Task: estimate the r2SCAN+D3(BJ)-ATM result for a sheet of Bi3Sb3Se4Te5 (Cm) (2 layers).
Answer: calculated energy band gap 0.60 eV

As measured, bulk NbC0.5 (alloy, orthorhombic) has a band gap of 0 eV (a metal, no gap).
Q: What does DFT-PBE give for the (10-10) surface of Nb2C (P-3m1) (8.1 Å film)?
A: The calculated energy band gap is 0.00 eV.

Task: estimate the DFT-PBEsol result for the (001) surface of orthorhombic PtSi (Pnma, orthorhombic) (thickness t = 8.9 Å).
Answer: average nearest-neighbour interatomic distance 2.399 Å, vertical distance between the film's topmost and bottommost nuclei 7.890 Å and separation of the closest pair of atoms 2.369 Å

When bulk Au (phase not stated) is measured, the band gap is 0 eV (a metal, no gap).
Task: estimate the PW91 result for the (001) surface of body-centered cubic Au (thickness t = 14.9 Å).
Answer: calculated energy band gap 0.00 eV

Task: estimate the DFT-PBEsol result for the (001) surface of rock-salt MgS (Fm-3m, cubic) (thickness t = 5.2 Å).
Answer: average nearest-neighbour interatomic distance 2.516 Å, vertical distance between the film's topmost and bottommost nuclei 2.822 Å and separation of the closest pair of atoms 2.516 Å

Task: estimate the DFT-PBEsol result for N substituting for O (site 1 of 6) in Mg3Al2O6 (R3m) (5.56% N).
Answer: cell parameter a 3.146 Å, lattice parameter c 40.63 Å, average nearest-neighbor distance at the 4-coordinate dopant site 1.974 Å and per-atom volume change ΔV/V0 0.815 %

Q: What does PW91 give for the (0001) surface of trigonal CoIr2 (P-3m1, trigonal) (thickness t = 19.1 Å)?
A: The density of states within about 0.2 eV of the Fermi energy is 1.260 states/eV per atom, the spin polarisation in the vicinity of the Fermi level is -14.00 % and the maximum spin magnetic moment on a single atom is 1.603 μB.

Task: estimate the r2SCAN+D4 result for the (0001) surface of EuMg2Bi2 (P-3m1) (15.3 Å film).
Answer: magnetic moment per atom 1.40 μB/atom

Task: estimate the DFT-PBEsol result for the (100) surface of orthorhombic BAl2P2As (Imm2, orthorhombic) (thickness t = 9.2 Å).
Answer: valence band maximum below the vacuum level 5.55 eV

Experimentally, the (110) surface of GaP (F-43m) has an electron affinity of 3.45 eV (single crystal, (110) face, cleaved surface, approximate preliminary value, photoemission).
Q: What does DFT-PBE give for the (110) surface of GaP (thickness t = 3.8 Å)?
A: The CBM depth below vacuum is 3.58 eV.

Q: What does rev-vdW-DF2 give for a sheet of TlF-I (P4/nmm) (2 layers) (remark: doubtful)?
A: The harmonic average of the effective mass of holes over crystal directions is 1.183 m_0.

Task: estimate the DFT-PBE result for the (100) surface of tetragonal Sr2HfTiO6 (I4/m, tetragonal) (thickness t = 8.4 Å).
Answer: CBM depth below vacuum 2.89 eV